Calculated properties

## CuGaO2–CuAlO2 alloy (5% CuAlO2) doped with Mg to 10^19.6 cm⁻³, grown at 650 °C, anion share 0.5, copper share 1 and a hydrogen partial pressure of 10^0 bar, with a post-growth anneal at 500 °C
Our DFT code (r²SCAN) results
remark: hydrogen from H2 or its compound with the anion, whichever gives it the lower chemical potential; an upper limit
log10 of the compensating charge per cm³: 12

## Li-doped Cu2O (10^18.5 cm⁻³) grown at 1100 °C with an anion share of 0.3
HSE06 defect energies in mass-action equilibrium results
log10 of the compensating charge per cm³: 15.44

## germanium grown at 900 °C under a hydrogen partial pressure of 10^−6 bar with boron and tin concentrations of 10^19.92 and 10^20 cm⁻³ respectively
VASP (PBEsol) results
remark: an upper limit
log10 of the compensating charge per cm³: 12

## Ge, doped with 10^19.8 cm⁻³ Ga, grown at 900 °C
HSE (25% exact exchange in Si, 33% in Ge) defect energies with mass action results
remark: an upper limit
log10 of the compensating charge per cm³: 12